Simulation summary

formula  case  method  remark  result
non-crystalline In–Ga–Zn oxide with [In]:[Ga]:[Zn] = 1:2:1  O atom (neighbours Ga at 1.83 Å (which has 3 O), Ga at 1.88 Å (4 O), Ga at 2.00 Å (5 O); 2.79 Å from the defect) at an O vacancy (charge +1; the missing O was bonded to 3 Ga; nearest metals Ga at 1.8 Å, Ga at 1.9 Å, Ga at 2.2 Å, Zn at 2.8 Å and Ga at 3.5 Å)  r2SCAN meta-GGA  a learned potential made the glass; this form is never the stable one in HSE06  s-orbital spin population in the atom's PAW sphere 0.006 electrons; α minus β p-electron population in the atom's PAW sphere 0.057 electrons
a-InGaZnO₄ at a low density of 5.24 g/cm³  Ga atom (neighbours O at 1.84, 1.84 and 1.89 Å; nearest metal Zn at 2.83 Å; 1.85 Å from the defect) with the most spin in its sphere at an O vacancy holding one H (charge 0; as H on metal; the missing O was bonded to 2 In, 1 Ga and 1 Zn; nearest metals Zn at 1.7 Å, Ga at 1.9 Å, In at 2.3 Å, In at 2.6 Å and In at 3.9 Å)  r2SCAN meta-GGA  a learned potential made the glass; this form is never the stable one in HSE06  s-orbital spin population in the atom's PAW sphere 0.082 electrons; α minus β p-electron population in the atom's PAW sphere 0.091 electrons; d spin density integrated over the atom's PAW sphere 0.008 electrons